Sn2Ag2ScY (space group P3m1, trigonal) | r2SCAN meta-GGA | average partial charge on yttrium by Bader partitioning 1.65 e | average partial charge on scandium by Bader partitioning 1.54 e | average partial charge on silver by Bader partitioning -0.82 e | average partial charge on tin by Bader partitioning -0.77 e